Calculated properties

r2SCAN meta-GGA gives the O vacancy neighboring Ca incorporated on the Hf sublattice (VO–CaHf) in monoclinic HfO2 (charge state 0, at the O site coordinated by 3 Hf at 2.04–2.14 Å) (remark: such values missed their lab check, which had only other elements; the frozen core may make Hf's shifts 10 to 20% too large) a Hf 4f binding energy shift relative to defect-free bulk in the initial-state approximation (single atom 2.8 Å from the defect centre) of -0.03 eV, a Hf 4f binding energy shift relative to defect-free bulk in the initial-state approximation (single atom 3.2 Å from the defect centre) of 0.25 eV and a Hf 4f binding energy shift relative to defect-free bulk in the initial-state approximation (single atom 3.7 Å from the defect centre) of -0.16 eV.